At the r2SCAN+rVV10 level, an adsorbed Mo monomer on W(110) stretched biaxially by 1.5% shows a shortest distance to an W atom at the transition state of the lowest-barrier hop of 2.38 angstrom, a height above the topmost atom of the clean surface at the saddle point of the lowest-barrier hop of 1.87 angstrom, a net Bader charge at the saddle point of the lowest-energy hopping path of -0.04 e and a magnitude of the adatom's Hirshfeld spin moment at the transition state of the lowest-barrier hop of 0.00 Bohr magnetons.